DFT results

HSE06@PBE predicts that NaNbS2 (P63/mmc, hexagonal) ((10-10) in-plane biaxial strain of -3.6%, no out-of-plane cell relaxation) has a theoretical E_g of 1.10 eV.